DFT results

Task: estimate the r2SCAN+rVV10 result for one H2 molecule in glassy Al2SiO5 (at one cell's lowest site, centred 2.37 Å from the nearest atom of the undisturbed glass, closest contact H to O 2.27 Å, at rest) (remark: a learned potential made the glass).
Answer: highest harmonic frequency from the guest-only partial Hessian 4210 cm⁻¹, harmonic vibrational frequency of the guest's 2nd highest mode with the glass atoms frozen 670 cm⁻¹, 3rd highest harmonic vibrational wavenumber of the guest in the rigid glass 480 cm⁻¹, harmonic wavenumber ν̃ of the 4th highest guest mode in a rigid glass matrix 380 cm⁻¹, harmonic wavenumber ν̃ of the 5th highest guest mode in a rigid glass matrix 300 cm⁻¹ and harmonic wavenumber ν̃ of the 6th highest guest mode in a rigid glass matrix 200 cm⁻¹

Q: What does r2SCAN+rVV10 give for one triplet O2 molecule in hydrogenated a-SiCN containing 21 atom % H (Si46N32C26H28 supercell) (at one cell's lowest site, centred 2.18 Å from the nearest atom of the undisturbed glass, closest contact O to H 2.04 Å, at rest) (remark: the glass is a bond-switching model; the search can miss sites where the gas takes an electron or reacts; for the intact gas, which may also react with the glass; the gas is partly an ion, which semilocal DFT favours; some of the gas's spin passes to the glass; another electronic state may be lower)?
A: The highest harmonic frequency from the guest-only partial Hessian is 1190 cm⁻¹, the harmonic vibrational frequency of the guest's 2nd highest mode with the glass atoms frozen is 150 cm⁻¹, the 3rd highest harmonic vibrational wavenumber of the guest in the rigid glass is 100 cm⁻¹, the harmonic wavenumber ν̃ of the 4th highest guest mode in a rigid glass matrix is 90 cm⁻¹, the harmonic wavenumber ν̃ of the 5th highest guest mode in a rigid glass matrix is 80 cm⁻¹ and the harmonic wavenumber ν̃ of the 6th highest guest mode in a rigid glass matrix is 60 cm⁻¹.

Task: estimate the r2SCAN+rVV10 result for one Ne atom in glassy ZrO2 (at one cell's bottleneck, centred 1.49 Å from the nearest atom of the undisturbed glass, closest contact Ne to O 2.19 Å, at the transition state) (remark: a learned potential made the glass; bonds of the glass change).
Answer: highest harmonic frequency from the guest-only partial Hessian 430 cm⁻¹ and harmonic vibrational frequency of the guest's 2nd highest mode with the glass atoms frozen 290 cm⁻¹

Q: What does r2SCAN+rVV10 give for one Xe atom in densified amorphous SiO2 (at one cell's bottleneck, in a ring of 8 Si and 8 O atoms, centred 1.69 Å from the nearest atom of the undisturbed glass, closest contact Xe to O 2.70 Å, at the transition state) (remark: the glass is a bond-switching model)?
A: The highest harmonic frequency from the guest-only partial Hessian is 190 cm⁻¹ and the harmonic vibrational frequency of the guest's 2nd highest mode with the glass atoms frozen is 130 cm⁻¹.

Q: What does r2SCAN+rVV10 give for one CO2 molecule in SiOCN (amorphous, 11 at% H, model formula Si40O40N18C10H14) (at one cell's bottleneck, in a ring of 11 Si, 1 C, 3 N and 7 O atoms, centred 2.17 Å from the nearest atom of the undisturbed glass, closest contact C to H 2.32 Å, at the transition state) (remark: the glass is a bond-switching model; for the intact gas, which may also react with the glass)?
A: The highest harmonic frequency from the guest-only partial Hessian is 2410 cm⁻¹, the harmonic vibrational frequency of the guest's 2nd highest mode with the glass atoms frozen is 1350 cm⁻¹, the 3rd highest harmonic vibrational wavenumber of the guest in the rigid glass is 640 cm⁻¹, the harmonic wavenumber ν̃ of the 4th highest guest mode in a rigid glass matrix is 620 cm⁻¹, the harmonic wavenumber ν̃ of the 5th highest guest mode in a rigid glass matrix is 170 cm⁻¹ and the harmonic wavenumber ν̃ of the 6th highest guest mode in a rigid glass matrix is 150 cm⁻¹.

Q: What does r2SCAN+rVV10 give for one H2 molecule in SiOₓ (amorphous, x = 1.5, cell formula Si44O66) (at one cell's bottleneck, in a ring of 6 Si and 6 O atoms, centred 2.23 Å from the nearest atom of the undisturbed glass, closest contact H to O 2.46 Å, at the transition state) (remark: the glass is a bond-switching model)?
A: The highest harmonic frequency from the guest-only partial Hessian is 4470 cm⁻¹, the harmonic vibrational frequency of the guest's 2nd highest mode with the glass atoms frozen is 630 cm⁻¹, the 3rd highest harmonic vibrational wavenumber of the guest in the rigid glass is 550 cm⁻¹, the harmonic wavenumber ν̃ of the 4th highest guest mode in a rigid glass matrix is 280 cm⁻¹ and the harmonic wavenumber ν̃ of the 5th highest guest mode in a rigid glass matrix is 230 cm⁻¹.

Task: estimate the r2SCAN+rVV10 result for one CH4 molecule in BPSG dielectric containing three boron and two phosphorus atoms per 14 silicon atoms (represented by Si28B6P4O75) (at one cell's lowest site, centred 3.03 Å from the nearest atom of the undisturbed glass, closest contact H to O 2.47 Å, at rest) (remark: the glass is a bond-switching model).
Answer: harmonic wavenumber ν̃ of the 7th highest guest mode in a rigid glass matrix 1330 cm⁻¹, harmonic wavenumber ν̃ of the 8th highest guest mode in a rigid glass matrix 1310 cm⁻¹, harmonic wavenumber ν̃ of the 9th highest guest mode in a rigid glass matrix 1310 cm⁻¹, harmonic wavenumber ν̃ of the 10th highest guest mode in a rigid glass matrix 260 cm⁻¹, harmonic wavenumber ν̃ of the 11th highest guest mode in a rigid glass matrix 210 cm⁻¹ and harmonic wavenumber ν̃ of the 12th highest guest mode in a rigid glass matrix 190 cm⁻¹

Task: estimate the r2SCAN+rVV10 result for one Xe atom in amorphous SiO2 with one OH group to six Si (modelled as Si36O75H6) (at one cell's lowest site, centred 3.24 Å from the nearest atom of the undisturbed glass, closest contact Xe to O 3.29 Å, at rest) (remark: the glass is a bond-switching model).
Answer: highest harmonic frequency from the guest-only partial Hessian 60 cm⁻¹, harmonic vibrational frequency of the guest's 2nd highest mode with the glass atoms frozen 50 cm⁻¹ and 3rd highest harmonic vibrational wavenumber of the guest in the rigid glass 30 cm⁻¹